Hf5CN4 in I4/mmm by DFT-PBE → average volume per atom 11.8 Å³/atom
sulvanite Cu3NbS4 in P-43m, -1% uniaxial strain along [001] by DFT (r2SCAN) → E_strained − E_unstrained 0.796 meV per atom, applied uniaxial stress (σ > 0 for tension) -0.972 GPa
Ba2ZrSnO6 in P4/mmm, at 12 GPa by DFT-PBE → average volume per atom 13.9 Å³/atom
Na6PbO5 in I4mm by DFT (r2SCAN) → calculated energy band gap 1.78 eV
Li8S3O in Pm-3m, +2.25% biaxial strain in the (001) plane, other dimensions held by DFT (r2SCAN) → conduction-band effective mass 0.47 m₀
Al2PAs in P-4m2, +5.4% shear strain between [100] and [001] by DFT (LDA) (remark: without LO-TO splitting) → highest Γ-point phonon frequency 427 cm-1
Sn2ZrTiO6 in P4mm by SCAN → hole conductivity effective mass (directional harmonic mean) 0.501 m₀
Sn2SeTe in P4/mmm, at 1.5 GPa by DFT (r2SCAN) → average volume per atom 29.1 Å³/atom
InGa3O6 in Cm, -2% biaxial strain in the (010) plane by DFT (LDA) → conduction-band effective mass 0.20 m₀
Ba10InAl10Sb in Pmm2 by DFT (r2SCAN) → electronic DOS in a window of about ±0.4 eV centered on the Fermi energy 0.453 states/eV per atom
TiMoN2 in P-6m2, +1% biaxial strain in the (0001) plane by CHGNet 0.3.0 (machine-learned potential) → E_strained − E_unstrained 2.570 meV per atom, half-trace of the in-plane stress tensor (compression negative) 3.796 GPa
MgZnO2 in C2 by r²SCAN+D3(BJ) (remark: doubtful: it includes the strain energy of another functional's geometry) → formation energy per atom -2.30 eV/atom